DFT results

crystal & case & method & remark & solute binding energy relative to a substitutional site in bulk IrAl, negative if bound [eV] \\
\hline
Al-site Ti at the coincidence interface of IrAl(110) on O-terminated α-quartz SiO$_2$(0001) & solute in place of Al, 1.0 Å away from the interface plane, areal density one solute per 1.27 nm², 10:6 cell matching, rotation angle 0°, SiO$_2$ in-plane strains of 1.4% and -0.6% & r²SCAN & not checked against measurements; an idealized interface, with no sites tried inside the SiO2; the partner has distorted; the host has moments that may be an artifact & -0.92 \\
Ir-site Mo at the [1-10] symmetric tilt Σ3 (112) grain boundary in CsCl-type IrAl & Ir-site substitution at the loosest site, GB area per solute 0.88 nm² & r²SCAN & not checked against measurements & 0.15 \\